{"compound": "2H-PbI2", "space_group": "P-3m1", "system": "holes", "method": "HSE06 + SOC", "max. power factor/τ (T = 300 K) [×10¹⁰ W/(m K² s)]": 16, "max. power factor/τ (T = 600 K) [×10¹⁰ W/(m K² s)]": 43, "max. power factor/τ (T = 900 K) [×10¹⁰ W/(m K² s)]": 63}
{"compound": "MgCd2Se2S", "space_group": "Cmc21", "method": "r²SCAN", "powder SHG coefficient [pm/V]": 6.88, "largest nonlinear optical coefficient d with fundamental and second harmonic polarised in the same direction [pm/V]": 12.5, "nonlinear optical Miller delta δM [pm/V]": 0.089}
{"compound": "AgAsO4", "space_group": "C2/c", "method": "r²SCAN", "remark": "without LO-TO splitting", "highest optical phonon frequency at Γ [cm⁻¹]": 838}
{"compound": "In4Sn3O12", "space_group": "P1", "method": "r²SCAN", "maximum Pockels coefficient r_max [pm/V]": 0.77, "maximum n³r [pm/V]": 7.09, "largest electro-optic n³r normalised to the permittivity along the field [pm/V]": 0.41}